DFT results

Ni3PtCo2(010) surface (space group No. 38), t_film = 7.7 Å by optPBE-vdW → DOS near EF (about ±0.2 eV) 1.342 states/eV per atom, spin polarization near EF -80.69 %, largest local spin magnetic moment μ_spin 1.951 μB